Computed values

[LAK on r2SCAN geometries] 4H-SiC (space group P6₃mc) in which In replaces 2.78% of the C atoms (1.3×10²¹ cm⁻³), periodic array of neutral dopants, site beside 4 Si (hexagonal), at the undoped r2SCAN lattice, site symmetry 3m, no spin-orbit coupling (remark: not checked against measurements; another form is close in energy, and other methods may prefer it): calculated mean energy of the third-lowest majority-spin impurity band in the gap (above the valence band edge) = 1.79 eV, calculated bottom of the third-lowest majority-spin impurity band in the gap (above the valence band edge) = 1.45 eV, calculated top of the third-lowest majority-spin impurity band in the gap (above the valence band edge) = 2.07 eV, filling of the third-lowest majority-spin impurity band in the gap = 99 %, share on In of the third-lowest majority-spin impurity band in the gap = 31 %, share on In's neighbors of the third-lowest majority-spin impurity band in the gap = 25 %
[LAK on r2SCAN geometries] 4H-SiC (space group P6₃mc) in which Ga replaces 2.78% of the C atoms (1.3×10²¹ cm⁻³), periodic array of neutral dopants, site beside 4 Si (hexagonal), at the undoped r2SCAN lattice, site symmetry 3m, no spin-orbit coupling (remark: not checked against measurements; another form is close in energy, and other methods may prefer it; the valence band edge is ill-defined): calculated mean energy of the third-lowest majority-spin impurity band in the gap (above the valence band edge) = 1.02 eV, calculated bottom of the third-lowest majority-spin impurity band in the gap (above the valence band edge) = 0.70 eV, calculated top of the third-lowest majority-spin impurity band in the gap (above the valence band edge) = 1.29 eV, filling of the third-lowest majority-spin impurity band in the gap = 100 %, share on Ga of the third-lowest majority-spin impurity band in the gap = 30 %, share on Ga's neighbors of the third-lowest majority-spin impurity band in the gap = 24 %